Simulation summary

CH3C(O)NC/Ru(10-15) adsorption system | r²SCAN+rVV10//rev-vdW-DF2 (remark: the same calculation in rev-vdW-DF2 missed its lab check) | formation energy (against CH4(g), NH3(g), H2O(g) and H2(g)) 2.88 eV